Computed values

rhombohedral Ta<sub>4</sub>C<sub>2</sub>N (#166), neutral vacant Ta site; r2SCAN with the RPA's correction; RPA-corrected vacancy formation energy of the least electronegative element 1.91 eV
orthorhombic Nb<sub>3</sub>C (#59), neutral vacant Nb site; r2SCAN with the RPA's correction; RPA-corrected vacancy formation energy of the least electronegative element 4.11 eV
HfTiN2 (R-3m), neutral Hf vacancy; r2SCAN with the RPA's correction; RPA-corrected vacancy formation energy of the least electronegative element 2.46 eV
MgGeAs2 (I-42d), neutral Mg vacancy; r2SCAN with the RPA's correction; RPA-corrected vacancy formation energy of the least electronegative element 3.64 eV
chalcopyrite CdSiAs<sub>2</sub>, neutral vacant Cd site; r2SCAN with the RPA's correction; RPA-corrected vacancy formation energy of the least electronegative element 2.42 eV